Simulation summary

* Co-Rh-Ni-Cu compound CoRhNi2Cu2 in Pmm2, superlattice with 2/2 periodicity: DFT (PBEsol) crystal density 9.922 g/cc, nearest-neighbor distance averaged over all atoms 2.466 Å, a-axis length 2.542 Å, unit cell dimension b 3.516 Å, c 15.22 Å, mean interatomic distance between cobalt and its 12 nearest neighbouring atoms 2.491 Å
* CoNiSSe in P3m1, superlattice with 3/3 periodicity: DFT (PBE) crystal density 6.751 g/cc, nearest-neighbor distance averaged over all atoms 2.391 Å, a-axis length 3.517 Å, c 15.75 Å, mean interatomic distance between nickel and its 8 nearest neighbouring atoms 2.491 Å, mean interatomic distance between cobalt and its 8 nearest neighbouring atoms 2.450 Å
* Mg2CdAsP in Pmm2, superlattice with 1/1 periodicity: DFT (PBEsol) crystal density 4.361 g/cc, nearest-neighbor distance averaged over all atoms 2.637 Å, a-axis length 3.799 Å, unit cell dimension b 3.874 Å, c 6.905 Å, mean interatomic distance between arsenic and its 7 nearest neighbouring atoms 2.747 Å
* Al2Ga2SbAs3 in P3m1, 4 + 4 superlattice: DFT (r2SCAN) crystal density 4.602 g/cc, nearest-neighbor distance averaged over all atoms 2.483 Å, a-axis length 4.085 Å, c 26.96 Å, mean interatomic distance between gallium and its 4 nearest neighbouring atoms 2.510 Å, mean interatomic distance between aluminum and its 4 nearest neighbouring atoms 2.513 Å
* hafnium titanium niobium nitride HfTiNbN3 in P3m1: DFT (PBEsol) crystal density 9.603 g/cc, nearest-neighbor distance averaged over all atoms 2.164 Å, a-axis length 3.092 Å, c 7.545 Å, mean interatomic distance between hafnium and its 6 nearest neighbouring atoms 2.206 Å
* CoNiAsP in P-3m1, superlattice with 2/2 periodicity: DFT (PBE) crystal density 7.022 g/cc, nearest-neighbor distance averaged over all atoms 2.344 Å, a-axis length 3.479 Å, c 10.08 Å, mean interatomic distance between arsenic and its 6 nearest neighbouring atoms 2.407 Å, mean interatomic distance between phosphorus and its 6 nearest neighbouring atoms 2.339 Å
* Ti2Pt2SiGe in P-4m2, superlattice with 2/2 periodicity: DFT (PBE) crystal density 9.275 g/cc, nearest-neighbor distance averaged over all atoms 2.564 Å, a-axis length 4.202 Å, c 11.90 Å, mean interatomic distance between germanium and its 4 nearest neighbouring atoms 2.594 Å, mean interatomic distance between silicon and its 4 nearest neighbouring atoms 2.555 Å
* tin carbide SnC in P63mc: DFT (PBEsol) crystal density 6.816 g/cc, nearest-neighbor distance averaged over all atoms 2.178 Å, a-axis length 3.556 Å, c 11.63 Å, mean interatomic distance between tin and its 4 nearest neighbouring atoms 2.179 Å